First-principles data

* KMn$_2$PSe (I4mm), transition: Néel: r2SCAN+rVV10 fit to orders Curie–Weiss temperature Θ$_{CW}$ from exchange parameters fitted to magnetic orderings -2639 K